crystal & space group & case & functional & remark & result \\
\hline
hydroxylated α-cristobalite SiO2(101) (single silanols, 4.9 OH/nm²) & - & O atom (in C4H10AlO3; bonded to 2 O) of the adsorbed product of the step O-AlEt2* + O3 → O-AlEt(OOOEt)* (earlier: AlEt3 monomer binds at O-H and loses Et as C2H6), coverage 0.61 per nm² & PBEsol ΔSCF on r²SCAN+rVV10 geometries & its lab check passed, but had no case like this; the product may have lower forms; less sure, as electrons probably drifted into a level that the hole pulls down & O 1s core ionization energy (relative to the vacuum level of the surface with no adsorbate, calibrated using one experimental peak) 539.95 eV; O 1s CLS relative to the substrate component 2.01 eV \\
monoclinic hafnium oxide & P2_1/c & titanium-zirconium pair (Ti_Hf–Zr_Hf), charge -1, spin 1/2, about C1 symmetry, nucleus: O with 2 Hf at 2.03 to 2.04 Å and 1 Ti at 2.06 Å, 2.06 Å from the atom with the most spin & DD-PBE0 on HSE06 geometries & - & a_iso(¹⁷O) 2.73 MHz; electron–nuclear dipolar coupling constant T for ¹⁷O (A∥ = A_iso + 2T) -1.02 MHz; quadrupolar coupling constant χ of oxygen-17 0.61 MHz; local spin population from Voronoi analysis -0.001 electrons \\
W_Ni substitution at the CSL Σ9 (221)[1-10] symmetric tilt boundary in NiAl (CsCl structure) & - & substituting for Ni 1.3 Å from the boundary plane, one solute atom per 0.74 nm² & r2SCAN meta-GGA & not checked against measurements & solute segregation energy, referenced to a substitutional site in bulk NiAl (negative values favour segregation) 0.32 eV \\
wurtzite aluminum nitride & P6_3mc & aluminum-site yttrium, net spin 1 μB at charge +1 and 0 μB at charge 0 & DD-r²SCAN & - & E(0/+) - E_VBM 0.61 eV; E_CBM - E(0/+) 6.04 eV \\